YAu, slab model of the (100) surface, thickness ≈ 11 Å, Co substituted for the outermost Au; r2SCAN meta-GGA (remark: doubtful); work function φ: 3.10 eV
breyite (CaSiO3); HSE06 hybrid DFT; computed largest spacing between adjacent energy levels near the Fermi level: 6.559 eV; computed ε(lowest unoccupied) − ε(highest occupied): 6.559 eV